Computed values

- HfZrTi2O8 [I-4], neutral O vacancy (site 2 of 2), 24-atom cell, from the pure elements: DFT-PBEsol defect formation energy 5.6 eV
- TiCo2Mn [Fm-3m, no. 225], neutral Ti vacancy, supercell size: 32 atoms: DFT (LDA) average outward displacement of the defect's nearest neighbors -0.046 Å, largest host-atom relaxation distance 0.046 Å